Computed values

When neutral Ti on the Zr site (Ti_{Zr}) in monoclinic Sr2ZrTiO6 (space group C2/m) (40-atom host supercell) is calculated with HSE06, the computed largest gap near EF is 3.772 eV and the computed HOMO-LUMO energy gap ΔEHL is 3.772 eV.
When neutral Si on the Ge site (Si_{Ge}) in tetragonal SiGe (space group P4122) (64-site supercell, μ_Si at the Si-rich limit) is calculated with TPSS (remark: doubtful: it includes the strain energy of another functional's geometry), the formation enthalpy is 0.02 eV.
When Ti substituting for Hf in CrHfCN (space group P4/mmm) (1 in 8) is calculated with PBEsol, the DOS within ~0.4 eV of EF is 0.402 states/eV per atom, the total spin magnetic moment of the cell is 0.000 Bohr magnetons and the maximum local spin moment is 2.126 Bohr magnetons.
We ran HISS on orthorhombic Y2InN (space group Cmcm) and found that its DOS within ~0.2 eV of EF is 0.613 states/eV per atom.
When a (100)-cut slab of WRh2Cu (approximately 8 Å in thickness, {110}-oriented in the parent tetragonal frame, nickel in place of the outermost copper) is calculated with PBEsol, the average nearest-neighbor distance is 2.528 Å, the vertical distance between the top and bottom atoms is 5.806 Å and the dNN between a substituted site and the rest of the film is 2.524 Å.
We ran r2SCAN on cubic ScZr3O (space group Pm-3m) and found that its cell length a is 4.550 Å.
When a (001)-cut slab of CaIn2Ir4Ge4 (slab thickness of about 13 Å, indexed in the ordered cell, Ge atoms nearest the surface replaced with Si) is calculated with r2SCAN, the DOS within ~0.2 eV of EF is 0.400 states/eV per atom.
We ran HSE06 on an As-for-Sb substitution (As_{Sb}) in trigonal InGaPSb (space group P3m1) (1 out of 9) and found that its computed largest gap near EF is 0.686 eV and its computed HOMO-LUMO energy gap ΔEHL is 0.686 eV.
We ran TM on ScTiIrNi (space group F-43m) and found that its DOS within ~0.4 eV of EF is 0.878 states/eV per atom.
When a Sn-for-Ta substitution (Sn_{Ta}) in tetragonal TaCu3Zn2 (space group P4/mmm) (1 out of 4) is calculated with vdW-DF3-opt2, the DOS within ~0.4 eV of EF is 0.367 states/eV per atom.
When the (100) face of monoclinic BaAu4As2 (space group C2/m) (12.0 Å thin film) is calculated with OFR2 (remark: doubtful: it includes the strain energy of another functional's geometry), the γ_surf is 0.64 J m-2.
When a neutral Sc-on-In antisite in Sc2InN3 (space group Pmmm) (48-atom cell) is calculated with mBEEF, the computed largest gap near EF is 1.324 eV and the computed HOMO-LUMO energy gap ΔEHL is 1.324 eV.
We ran SOGGA on the (110) surface of MnFe8 (space group I4/mmm) (11.8 Å film) and found that its magnetization M is 2.05 μ_B/atom.
When PtSeS (space group P3m1) is calculated with rev-vdW-DF2, the DOS within ~0.4 eV of EF is 0.225 states/eV per atom and the alloy formation enthalpy from the P-3m1 parent compounds PtS2 and PtSe2 is 11.59 meV atom⁻¹.
We ran PBEsol on orthorhombic PtPdGe2 (space group Pmn21) and found that its enthalpy of formation is -0.52 eV per atom.
When an Ir-for-Zn substitution (Ir_{Zn}) (site 2 of 2) in orthorhombic trizinc divanadate (Zn3V2O8) (space group Cmce) (1 out of 6) is calculated with r2SCAN, the total spin magnetic moment of the cell is 1 Bohr magnetons and the maximum local spin moment is 0.347 Bohr magnetons.